DFT results

| formula | space group | functional | remark | highest-frequency Γ mode without LO–TO splitting [cm^-1] |
|---|---|---|---|---|
| iron platinum silicide (FePt<sub>7</sub>Si<sub>2</sub>) | I4/mmm | MACE-MPA-0 (machine-learned potential) | without LO-TO splitting | 377 |